{"compound": "FeNiPdPt", "space_group": "Pmmm", "system": "uniaxial strain ε = +2% along [001]", "method": "PET-OMat-S (machine-learned potential)", "strain energy Es [meV/atom]": 2.666, "uniaxial stress σ (positive in tension) [GPa]": 3.149}